- GaAs with 1.1×10¹⁵ cm⁻³ Ge at +0.3% strain: VASP (r2SCAN) (remark: the next with an even envelope) energy separation to the next level 12.3 meV
- Si with 7×10¹³ cm⁻³ B at +0.36% strain: VASP (PBEsol) (remark: the next with an even envelope) energy separation to the next level 24.2 meV
- Si:Ga ([Ga] = 1×10¹³ cm⁻³, strain ε = +0.45%): effective-mass theory with HSE06 parameters and dopant level (remark: the next with an even envelope) energy separation to the next level 32.9 meV